Computed values

Calculations on Mg2Zn2SnGeO8 in C2/m with HSE06 (remark: doubtful: it includes the strain energy of another functional's geometry) yield an energy of mixing from MgZnSnO4 and MgZnGeO4 in the Imma structure of 10.40 meV/atom.